Pb4SnSe3Te2 in R3m, -1.5% biaxial strain in the (11-20) plane
functional: GFN1-xTB (tight binding)
energy relative to the unstrained structure: 6.945 meV atom⁻¹
direction-averaged in-plane stress σ_ip (positive for tension): -2.821 GPa

hexagonal lanthanum oxysulfide in P-3m1, (0001) in-plane biaxial strain of +3%
functional: PBEsol
energy relative to the unstrained structure: 18.64 meV atom⁻¹
direction-averaged in-plane stress σ_ip (positive for tension): 4.909 GPa

Mo1 O6 Sr3 in P2₁/c, (100) in-plane biaxial strain of +2%
functional: PBEsol
energy relative to the unstrained structure: 5.457 meV atom⁻¹
direction-averaged in-plane stress σ_ip (positive for tension): 3.272 GPa

Hf2 O8 Ti1 Zr1 in P-42m, (001) biaxial strain, ε_∥ = +1%, ε_⊥ = 0
functional: r2SCAN
energy relative to the unstrained structure: 3.164 meV atom⁻¹
direction-averaged in-plane stress σ_ip (positive for tension): 5.521 GPa

Cd1 K2 Si1 Te4 in I-42m, (110) in-plane biaxial strain of +2%
functional: PBEsol
energy relative to the unstrained structure: 3.370 meV atom⁻¹
direction-averaged in-plane stress σ_ip (positive for tension): 0.819 GPa

F6 In1 Sb1 in R-3, (0001) in-plane biaxial strain of -0.75%
functional: PBEsol
energy relative to the unstrained structure: 0.516 meV atom⁻¹
direction-averaged in-plane stress σ_ip (positive for tension): -0.053 GPa

Al1 Ga1 In1 Sb3 in Cm, uniaxial strain ε = +1.5% along [001]
functional: PBEsol
energy relative to the unstrained structure: 1.069 meV atom⁻¹
uniaxial normal stress (compression negative): 0.759 GPa

Cu2ZnGeTe4 in I-4, +1.5% uniaxial strain along [001], other dimensions held
functional: PBEsol
energy relative to the unstrained structure: 0.954 meV atom⁻¹
uniaxial normal stress (compression negative): 1.151 GPa

CoNiAl2 in Pmma, +2% biaxial strain in the (010) plane
functional: PET-OMat-S (machine-learned potential)
energy relative to the unstrained structure: 6.277 meV atom⁻¹
direction-averaged in-plane stress σ_ip (positive for tension): 4.340 GPa

Al2 Co1 Cu6 Ru3 in Cm, uniaxial strain ε = +4.5% along [010]
functional: PET-OMat-S (machine-learned potential)
energy relative to the unstrained structure: 3.414 meV atom⁻¹
uniaxial normal stress (compression negative): 2.657 GPa

Ag1 Al5 Cu2 Ni2 in C2/m, (010) in-plane biaxial strain of -2.4%
functional: SevenNet-0 (machine-learned potential)
energy relative to the unstrained structure: 8.150 meV atom⁻¹
direction-averaged in-plane stress σ_ip (positive for tension): -3.989 GPa

Hf1 Mo2 O10 Ti1 in P-1, under uniaxial strain of +2.4% in the [001] direction, other dimensions fixed
functional: PBEsol
energy relative to the unstrained structure: 6.531 meV atom⁻¹
uniaxial normal stress (compression negative): 5.420 GPa

Cu1 La2 O1 P2 in C2/m, (001) in-plane biaxial strain of -0.5%
functional: MACE-MPA-0 (machine-learned potential)
energy relative to the unstrained structure: 0.546 meV atom⁻¹
direction-averaged in-plane stress σ_ip (positive for tension): -0.879 GPa

L12 TiPt₃ in Pm-3m, uniaxial strain ε = -0.5% along [001]
functional: PET-OMAD-S (machine-learned potential)
energy relative to the unstrained structure: 0.271 meV atom⁻¹
uniaxial normal stress (compression negative): -1.174 GPa

Ca1 O8 Pd4 in R-3m, (0001) in-plane biaxial strain of +3%
functional: BEEF-vdW
energy relative to the unstrained structure: 16.40 meV atom⁻¹
direction-averaged in-plane stress σ_ip (positive for tension): 5.784 GPa

V3Co7 in C2/m, +1% biaxial strain in the (100) plane, other dimensions held
functional: MEAM (force field)
energy relative to the unstrained structure: 2.788 meV atom⁻¹
direction-averaged in-plane stress σ_ip (positive for tension): 3.887 GPa

Cu1 Po2 Rb2 in Ibam, (001) in-plane biaxial strain of +0.5%
functional: PET-MAD-S 1.6 (machine-learned potential)
energy relative to the unstrained structure: 0.174 meV atom⁻¹
direction-averaged in-plane stress σ_ip (positive for tension): 0.147 GPa

Al1 Ga4 In1 N6 in P3, uniaxial strain ε = -1% along [0001]
functional: LDA
energy relative to the unstrained structure: 1.181 meV atom⁻¹
uniaxial normal stress (compression negative): -3.124 GPa

Al3 Ir2 Mn1 in P4/mmm, (110) in-plane biaxial strain of -2.4%
functional: MACE-MPA-0 (machine-learned potential)
energy relative to the unstrained structure: 19.26 meV atom⁻¹
direction-averaged in-plane stress σ_ip (positive for tension): -10.62 GPa

Mg2HgZnS4 in Cm, +1.5% biaxial strain in the (010) plane
functional: PET-OMat-S (machine-learned potential)
energy relative to the unstrained structure: 3.082 meV atom⁻¹
direction-averaged in-plane stress σ_ip (positive for tension): 1.426 GPa

Co4 Nb3 P4 Ta1 in Pm, shear strain of +2.25% between the [100] and [001] directions
functional: MACE-MPA-0 (machine-learned potential)
energy relative to the unstrained structure: 2.678 meV atom⁻¹
σ_shear: 2.962 GPa

Al2 B1 In2 P5 in Cm, (010) in-plane biaxial strain of -1.2%
functional: r2SCAN
energy relative to the unstrained structure: 3.687 meV atom⁻¹
direction-averaged in-plane stress σ_ip (positive for tension): -2.380 GPa

chloranil (C₆Cl₄O₂), (001) in-plane biaxial strain of +1.5%
functional: r2SCAN+D3(BJ)
energy relative to the unstrained structure: 0.318 meV atom⁻¹
direction-averaged in-plane stress σ_ip (positive for tension): 0.198 GPa

ordered InTe₀.₅Se₀.₅ in Fmmm, (010) in-plane biaxial strain of -1.5%
functional: r2SCAN
energy relative to the unstrained structure: 2.664 meV atom⁻¹
direction-averaged in-plane stress σ_ip (positive for tension): -0.913 GPa

Hg3 Se4 Te2 Zn3 in P3m1, uniaxial strain ε = -3% along [0001]
functional: r2SCAN
energy relative to the unstrained structure: 5.847 meV atom⁻¹
uniaxial normal stress (compression negative): -2.147 GPa

Pt1 Rh1 W6 in P4/mmm, uniaxial strain ε = -1% along [001]
functional: PET-OMat-S (machine-learned potential)
energy relative to the unstrained structure: 0.536 meV atom⁻¹
uniaxial normal stress (compression negative): -1.028 GPa

AlGa3Te3Se in Cm, -1% biaxial strain in the (001) plane
functional: rev-vdW-DF2
energy relative to the unstrained structure: 1.835 meV atom⁻¹
direction-averaged in-plane stress σ_ip (positive for tension): -0.937 GPa

BTe in Fmm2, +3.38% shear strain between [010] and [100]
functional: r2SCAN+rVV10
energy relative to the unstrained structure: 1.163 meV atom⁻¹
σ_shear: 0.509 GPa

beta-MoGe2 in I4/mmm, +1.6% uniaxial strain along [110]
functional: MACE-MPA-0 (machine-learned potential)
energy relative to the unstrained structure: 3.811 meV atom⁻¹
uniaxial normal stress (compression negative): 4.703 GPa

Ta2 V3 W1 in R-3m, (11-20) in-plane biaxial strain of +2%
functional: LDA
energy relative to the unstrained structure: 11.93 meV atom⁻¹
direction-averaged in-plane stress σ_ip (positive for tension): 6.329 GPa

Co1 Pd2 Pt1 Si5 in P3m1, uniaxial strain ε = +3% along [0001]
functional: HSE06
remark: doubtful
energy relative to the unstrained structure: 3.723 meV atom⁻¹

Mo2Ni in I4/mcm, +1.6% biaxial strain in the (001) plane
functional: EAM (force field)
energy relative to the unstrained structure: 10.28 meV atom⁻¹
direction-averaged in-plane stress σ_ip (positive for tension): 7.124 GPa